A 2D slab of ordered Zr$_{0.5}$Ti$_{0.5}$Br (parallel-stacked bilayer, Br on top of Br) was studied in PBE+D3(BJ), where its a-axis lattice constant equals 3.338 Å, its mean nearest-neighbour distance equals 2.686 Å, its vertical distance between the top and bottom atoms equals 15.78 Å and its vertical separation of the two layer centers equals 9.710 Å.
Within optB88-vdW, FeNiB$_{2}$ (Pmc2$_{1}$) (remark: doubtful: it includes the strain energy of another functional's geometry) is found to have an E$_{form}$ of -0.3 eV per atom.
ordered Al$_{0.5}$Ga$_{0.5}$As (P3m1) (superlattice, 4/4 stacking) was studied in SevenNet-0+D3(BJ) (machine-learned potential), where its volume per atom equals 23 A^3/atom.
Within GGA-PBEsol, TaNbS2F4 (P4/mmm) (1 + 1 superlattice) is found to have a calculated density of 4.485 g cm⁻³, a mean nearest-neighbour distance of 2.098 Å, an a-axis lattice constant of 4.050 Å, a c of 9.345 Å, a Ta–neighbour distance averaged over the 4 closest atoms of 2.025 Å and a Nb–neighbour distance averaged over the 4 closest atoms of 2.025 Å.
Within GGA-PBE, wurtzite AlAs (P63mc) is found to have an E$_{form}$ of -0.5 eV per atom. When AlAs (F-43m) is measured, the formation enthalpy is -27.8 kcal/mol (298 K).
Within GGA-PBEsol, MnCrNi2As2 (Pmm2) (1 + 1 superlattice) is found to have a calculated density of 8.140 g cm⁻³, a mean nearest-neighbour distance of 2.343 Å, an a-axis lattice constant of 3.545 Å, a lattice parameter b of 3.566 Å, a c of 6.038 Å and a Mn–neighbour distance averaged over the 9 closest atoms of 2.484 Å.
Within LDA, SrGe$_{2}$ (P6/mmm) is found to have an E$_{form}$ of -0.5 eV per atom.
Within r2SCAN+D3(BJ), LaAg$_{2}$ (P6/mmm) is found to have an electronic DOS in a window of about ±0.4 eV centered on the Fermi energy of 0.747 states/eV per atom.
Within rev-vdW-DF2, NbMoSSeTe2 (P3m1) (1 + 1 superlattice) is found to have a volume per atom of 23 A^3/atom.
GeC3 (P-4m2) was studied in GFN1-xTB (tight binding), where its volume per atom equals 9 A^3/atom.
ordered InAs$_{0.5}$Sb$_{0.5}$ (P$\bar{4}$m2) was studied in GGA-PBEsol, where its a-axis lattice constant equals 4.465 Å, its c equals 6.299 Å, its calculated density equals 5.636 g cm⁻³, its mean nearest-neighbour distance equals 2.703 Å and its As–neighbour distance averaged over the 4 closest atoms equals 2.673 Å.
ScAlIn$_{2}$N$_{4}$ (P2/c) (superlattice, 2/2 stacking) was studied in GGA-PBE, where its m$_{e}$* equals 0.20 mₑ.
Within rev-vdW-DF2, a 2D slab of TaS$_{2}$ (untwisted bilayer, S over a subsurface S site of the other layer) is found to have an electronic DOS in a window of about ±0.2 eV centered on the Fermi energy of 0.518 states/eV per atom and a bilayer E$_{bind}$ per unit area of 0.410 J m⁻².
ordered Zr$_{0.5}$Ti$_{0.5}$Se$_{2}$ (P$\bar{3}$m1) (superlattice, 2/2 stacking) was studied in GFN1-xTB (tight binding) (remark: doubtful: it relaxed to a cell whose proportions differ from the given one's by over 8%), where its electronic DOS in a window of about ±0.4 eV centered on the Fermi energy equals 0.851 states/eV per atom.
MoSeS (Pc) (superlattice, 2/2 stacking) was studied in PBE+D3(BJ), where its calculated density equals 6.192 g cm⁻³, its mean nearest-neighbour distance equals 2.439 Å, its a-axis lattice constant equals 6.481 Å, its lattice parameter b equals 6.435 Å, its c equals 5.569 Å and its conventional-cell β equals 107.1 degrees.
cristobalite-like GeSe$_{2}$ (I$\bar{4}$2d) was studied in GGA-PBEsol, where its volume per atom equals 27 A^3/atom.